When LiLa2TaO6 (I4/m) is calculated with DFT-r2SCAN, the volume per atom is 12.6 Å3/atom.

We ran DFT-r2SCAN on Cs2AuAlF6 (I4/mmm, no. 139) and found that its volumetric mass density is 5.59 g cm⁻³, its energy above the lowest-energy combination of other phases is 92 meV per atom and its atomisation energy per atom is 4.27 eV atom⁻¹.

When KLaSn2O6 (I-42m) is calculated with r2SCAN+rVV10, the volume per atom is 13.1 Å3/atom.

When Li3MnNbO5 (P-1, no. 2) is calculated with r2SCAN+U, the volumetric mass density is 4.19 g cm⁻³ and the energy above the lowest-energy combination of other phases is 50 meV per atom.

We ran DFT-r2SCAN on Rh2CdPb2 (P4/mbm, no. 127) and found that its magnetic moment per atom is 0.00 μB/atom.

When Li3SbO4 (P-1) is calculated with DFT-r2SCAN, the heat of formation is -1.98 eV atom⁻¹.

We ran r2SCAN+U fit to orders, mean field on CsCoO2 (Cmce) (transition: Néel) and found that its Néel temperature in the mean-field approximation from a fit to the energies of magnetic configurations is 1074 K.

When Be3O2F2 (Cmc21, no. 36) is calculated with r2SCAN+rVV10, the volume per atom is 8.0 Å3/atom.